## C3H9ClPb (P21/m)
rVV10 results
theoretical band gap: 3.32 eV

## mercuric tungstate (Cmcm)
r²SCAN0 results
theoretical band gap: 3.34 eV

## RhGe2 (Fm-3m)
PBEsol+DMFT results
theoretical band gap: 0.00 eV

## SrGeS3 (Pm-3m)
vdW-DF2 results
theoretical band gap: 0.00 eV

## NaMgScI6 (P312)
AM05 results
remark: doubtful
mean electron effective mass: 1.55 electron masses

## ordered Mg0.5Zn0.5Se (Aem2)
MS2 results
hole mass (harmonic mean over directions): 0.421 m_e

## Cu4Ag2PdIn3Sn2 (Pm), +2% uniaxial strain along [001]
DFT (r2SCAN) results
remark: doubtful
energy relative to the unstrained cell: 0.919 meV/atom

## Nb3Co2Al3 (P-62m)
PET-OMat-S (machine-learned potential) results
lowest optical phonon at the zone centre (negative if imaginary): 118.8 cm⁻¹

## Ta3PdIr2 (P4/mmm)
DFT (r2SCAN) results
volume: 15.9 Å³ per atom

## MgSc2Ru (P4/mmm)
DFT (LDA) results
volume: 19.0 Å³ per atom

## Pt7In3 (C2/m), -1.6% uniaxial strain along [010]
DFT-PBEsol results
density of states within about 0.2 eV of the Fermi level: 0.545 states/eV per atom
energy relative to the unstrained cell: 1.622 meV/atom
uniaxial stress, positive in tension: -1.935 GPa

## VCrO2 (R-3m), on the lattice of VMoO2
DFT (r2SCAN) results
density of states within about 0.2 eV of the Fermi level: 0.575 states/eV per atom
mean Fermi velocity: 3.894 10⁵ m/s
spin polarisation near the Fermi level: 35.03 %
largest spin moment on one atom: 3.186 μB

## C14H8O2 (P21/c), at 0.5 GPa
r²SCAN0 results
theoretical smallest direct gap: 4.310 eV

## Ta5WRu4 (P4/mmm)
DFT-PBEsol results
remark: doubtful: the cell is unstable against strain in DFT
elastic constant C11: 280.8 GPa
elastic constant C12: 319.9 GPa
elastic constant C13: 206.7 GPa
elastic constant C33: 399.6 GPa
elastic constant C44: 90.59 GPa

## magnesium telluride (F-43m)
DFT-PBEsol results
theoretical smallest direct gap: 2.346 eV
experiment: band gap 3.4 eV (zincblende, direct, low temperature)

## dibarium trisilicate (P21), +0.75% biaxial strain in the (001) plane
DFT (r2SCAN) results
remark: without LO-TO splitting
highest zone-center phonon frequency: 1162 cm⁻¹

## 15R-carborundum (R3m), +2.25% shear strain between [11-20] and [1-100]
DFT-PBEsol results
mean electron effective mass: 0.34 electron masses
experiment: unstrained SiC (15R, R3m): electron mass 1 m_e

## vanadium digermanide (I4/mmm)
vdW-DF3-opt1 results
density of states within about 0.2 eV of the Fermi level: 0.435 states/eV per atom
mean Fermi velocity: 4.784 10⁵ m/s
shear modulus (Hill average): 108.5 GPa
Young's modulus (Hill average): 258.6 GPa
elastic constant C11: 224.1 GPa
elastic constant C12: 120.4 GPa

## CdHgZn4Se6 (P3m1)
HLE16 results
mean electron effective mass: 0.17 electron masses

## ordered CuGa0.5Al0.5SSe (C2)
DFT-PBEsol results
volume: 19.7 Å³ per atom

## NaLaZr2O6 (R3)
DFT (r2SCAN) results
formation energy: -3.51 eV per atom

## Ni3AgCuIn3 (Pmm2)
SevenNet-0 (machine-learned potential) results
remark: doubtful: it relaxed to a cell whose proportions differ from the given one's by over 8%
formation energy: 0.02 eV per atom

## KC2N2I (C2/m), +2% uniaxial strain along [010]
DFT (r2SCAN) results
volume: 25.2 Å³ per atom

## SO3 (R-3c)
PET-MAD-S 1.6 (machine-learned potential) results
bulk modulus: 208 GPa